harmonic transition-state theory on optB88-vdW//rev-vdW-DF2 gives the reaction TiCpCl3* → TiCl3* + (Cp)* on Al-terminated γ-TiAl(110) precovered with 19.0 Ti per nm² (simulation cell of 1.37 nm² in the surface plane) (remark: the same calculation in rev-vdW-DF2 missed its lab check on clean surfaces' barriers; the barrier may be far too high, as the path may not begin at the reactant's lowest pose; the surface itself rearranges; the layer rearranges into a lower form than its reference; the path may rise further; only an estimate, as no saddle converged; may be too fast, as any rise to the separated fragments isn't counted) a log10 of the reaction probability per collision from the gas (300 °C) of 0.0.